Simulation summary

| Crystal | Symmetry | System | Theory | Remark | Specific surface energy [J/m2] |
|---|---|---|---|---|---|
| Li7SbTe2 | Imm2 | (015) surface | r2SCAN meta-GGA | - | 0.3 |
| Li2RuNbO6(11-26) surface | R3 | - | r2SCAN meta-GGA | may be polar | 1.3 |
| LiCoNi4Ga2(0001) surface | R-3m | - | DFT (PBEsol) | - | 1.6 |
| AsF5 | R32 | (20-25) surface | r2SCAN+rVV10 | - | 0.1 |
| zinc-blende manganese(II) oxide(112) surface | - | - | r2SCAN+U | - | 1.1 |
| PbF3(111) surface | Fm-3m | - | r2SCAN+rVV10 | - | 0.4 |
| GaTi4SbO12 | P2/m | (201) surface | r2SCAN meta-GGA | may be polar | 0.9 |
| Fe2UO6(2-1-12) surface | P-31m | - | r2SCAN meta-GGA | - | 1.1 |
| MnFeGe(10-12) surface | P-3m1 | - | r2SCAN meta-GGA | - | 1.3 |
| Ca2La7Ni3N9(100) surface | C2/m | - | r2SCAN meta-GGA | - | 0.7 |
| Tl6SeS2(0001) surface | P31m | - | r2SCAN+rVV10 | - | 0.2 |
| Cs9TaAs8I6(100) surface | P4 | - | r2SCAN+rVV10 | - | 0.2 |
| Na2Se2O7(10-1) surface | C2/c | - | r2SCAN meta-GGA | - | 0.2 |
| Li2Fe2Ru2O9(11-20) surface | P-3c1 | - | r2SCAN meta-GGA | - | 1.2 |
| MnNiGe(331) surface | F-43m | - | r2SCAN meta-GGA | - | 1.5 |
| ordered Mg0.75Zn0.25O(001) surface | I4/mmm | - | r2SCAN meta-GGA | - | 1.0 |